Task: estimate the rev-vdW-DF2 result for the reaction cyclo[C(C)CHCHCHCHCH]* → CHCHCHCHCHCC* on Mo(110) (remark: this method missed its lab check).
Answer: energy barrier for the surface reaction from the adsorbed initial state 0.76 eV

Task: estimate the RPBE//rev-vdW-DF2 result for the surface reaction CCHCHCHC_ads → CHCHC_ads + CHC_ads over Ru(0001).
Answer: energy barrier for the surface reaction from the adsorbed initial state 1.82 eV

Q: What does rev-vdW-DF2 give for the bond scission of adsorbed HCHO that gives HCO* and H* on rhodium (111) (remark: this method missed its lab check)?
A: The energy barrier for the surface reaction from the adsorbed initial state is 0.13 eV and the transition-state energy relative to the gas-phase reactant is -1.00 eV.